amorphous InGaZnO4 of low density (5.53 g/cm³), In atom (with a share of the trapped electrons; neighbours O at 2.08, 2.09 and 2.13 Å; nearest metal In at 2.81 Å; 4.34 Å from the defect) at interstitial H (charge -1; as a hydroxyl; nearest metals Zn at 2.3 Å, In at 2.5 Å, In at 2.6 Å, In at 3.0 Å and Ga at 3.5 Å)
functional: r2SCAN meta-GGA
remark: such values missed their lab check, which had only other elements; a learned potential made the glass; metals trap two of the electrons, and in HSE06 such forms are almost never as stable as charge +1; includes a lasting rearrangement of the glass
quadrupole coupling constant C_Q of ¹¹⁵In: -215 MHz
asymmetry parameter η of the electric field gradient tensor: 0.38

amorphous phase of In-Ga-Zn-O with 3:1:2 cation stoichiometry, In atom (bonded to 6 O; 3.89 Å from the defect) at interstitial H (charge -1; as a hydroxyl; nearest metals Zn at 2.5 Å, Ga at 2.6 Å, Zn at 2.6 Å, Zn at 2.6 Å and In at 2.7 Å)
functional: r2SCAN meta-GGA
remark: such values missed their lab check, which had only other elements; a learned potential made the glass; it may ionize in a larger cell; metals trap two of the electrons, and in HSE06 such forms are almost never as stable as charge +1; includes a lasting rearrangement of the glass; the sign means little, as η is near 1
quadrupole coupling constant C_Q of ¹¹⁵In: 169 MHz
asymmetry parameter η of the electric field gradient tensor: 0.98

amorphous phase of In-Ga-Zn-O with 4:1:1 cation stoichiometry, In atom (bonded to 6 O; 3.53 Å from the defect) at an O vacancy (charge 0; the missing O was bonded to 1 In and 2 Ga; nearest metals Ga at 1.4 Å, In at 1.9 Å, Ga at 2.0 Å, In at 3.5 Å and In at 3.6 Å)
functional: LAK on r2SCAN geometries
remark: such values missed their lab check, which had only other elements; a learned potential made the glass
quadrupole coupling constant C_Q of ¹¹⁵In: -91 MHz

amorphous In2O3, In atom (bonded to 6 O at 2.05 to 2.40 Å), non-defective cell, melt-quench realization 1
functional: LAK on r2SCAN geometries
remark: such values missed their lab check, which had only other elements; a learned potential made the glass
quadrupole coupling constant C_Q of ¹¹⁵In: -178 MHz

amorphous In-Ga-O with In:Ga = 3:1, In atom (bonded to 6 O; 3.24 Å from the defect) at interstitial H (charge +1; as a hydroxyl; nearest metals In at 2.5 Å, In at 2.7 Å, In at 2.7 Å, Ga at 2.8 Å and Ga at 2.9 Å)
functional: HSE06 on r2SCAN geometries
remark: such values missed their lab check, which had only other elements; a learned potential made the glass; includes a lasting rearrangement of the glass
quadrupole coupling constant C_Q of ¹¹⁵In: 213 MHz

amorphous phase of In-Ga-Zn-O with 5:1:3 cation stoichiometry, In atom (with a share of the trapped electrons; neighbours O at 2.18, 2.19, 2.28, 2.31 and 2.52 Å; nearest metal In at 2.91 Å; 1.89 Å from the defect) at an O vacancy holding one H (charge -1; as H on metal; the missing O was bonded to 2 In, 1 Ga and 1 Zn; nearest metals In at 1.8 Å, In at 1.9 Å, In at 2.7 Å, In at 3.3 Å and Ga at 3.6 Å)
functional: HSE06 on r2SCAN geometries
remark: such values missed their lab check, which had only other elements; a learned potential made the glass; it may ionize in a larger cell; metals trap two of the electrons, and in HSE06 such forms are almost never as stable as charge +1; the sign means little, as η is near 1
quadrupole coupling constant C_Q of ¹¹⁵In: -251 MHz
asymmetry parameter η of the electric field gradient tensor: 0.91

amorphous In-Zn-O with In:Zn = 2:1, In atom (neighbours O at 2.12, 2.13, 2.19, 2.31 and 2.59 Å; H at 1.82 Å; nearest metal In at 3.19 Å; 1.82 Å from the defect) at an O vacancy holding two H (charge 0; as two H on metals; the missing O was bonded to 4 In; nearest metals In at 2.1 Å, In at 2.2 Å, In at 2.7 Å, In at 3.0 Å and In at 3.5 Å)
functional: LAK on r2SCAN geometries
remark: such values missed their lab check, which had only other elements; a learned potential made the glass; the structure isn't a minimum in HSE06
quadrupole coupling constant C_Q of ¹¹⁵In: 393 MHz
asymmetry parameter η of the electric field gradient tensor: 0.30

amorphous In-Ga-Zn oxide (In:Ga:Zn = 2:1:1), In atom (with a share of the trapped electrons; neighbours O at 2.08, 2.17, 2.18 and 2.22 Å; nearest metal Zn at 2.65 Å; 1.86 Å from the defect) at an O vacancy (charge 0; the missing O was bonded to 3 In and 1 Zn; nearest metals Zn at 1.8 Å, In at 1.9 Å, In at 2.1 Å, In at 2.2 Å and In at 3.6 Å)
functional: HSE06 on r2SCAN geometries
remark: such values missed their lab check, which had only other elements; a learned potential made the glass; includes a lasting rearrangement of the glass
quadrupole coupling constant C_Q of ¹¹⁵In: -215 MHz
asymmetry parameter η of the electric field gradient tensor: 0.72

amorphous phase of In-Ga-Zn-O with 3:1:1 cation stoichiometry, In atom (bonded to 5 O at 2.06 to 2.17 Å), non-defective cell, melt-quench realization 4
functional: LAK on r2SCAN geometries
remark: such values missed their lab check, which had only other elements; a learned potential made the glass
quadrupole coupling constant C_Q of ¹¹⁵In: 131 MHz

amorphous phase of In-Ga-Zn-O with 2:1:2 cation stoichiometry, In atom (bonded to 5 O at 2.06 to 2.19 Å), non-defective cell, melt-quench realization 3
functional: r2SCAN meta-GGA
remark: such values missed their lab check, which had only other elements; a learned potential made the glass
quadrupole coupling constant C_Q of ¹¹⁵In: 271 MHz
asymmetry parameter η of the electric field gradient tensor: 0.79

amorphous In-Zn oxide (In:Zn = 5:1), In atom (bonded to 5 O; 2.80 Å from the defect) at an O vacancy holding one H (charge +1; as H on metal; the missing O was bonded to 4 In; nearest metals In at 2.0 Å, In at 2.2 Å, In at 2.8 Å, In at 3.0 Å and In at 3.6 Å)
functional: r2SCAN meta-GGA
remark: such values missed their lab check, which had only other elements; a learned potential made the glass
quadrupole coupling constant C_Q of ¹¹⁵In: -433 MHz
asymmetry parameter η of the electric field gradient tensor: 0.58

amorphous phase of In-Ga-Zn-O with 4:2:3 cation stoichiometry, In atom (bonded to 4 O; 3.91 Å from the defect) at interstitial H (charge -1; as a hydroxyl; nearest metals Zn at 2.4 Å, Zn at 2.6 Å, Ga at 2.7 Å, In at 2.8 Å and In at 2.8 Å)
functional: HSE06 on r2SCAN geometries
remark: such values missed their lab check, which had only other elements; a learned potential made the glass; metals trap two of the electrons, and in HSE06 such forms are almost never as stable as charge +1
quadrupole coupling constant C_Q of ¹¹⁵In: -315 MHz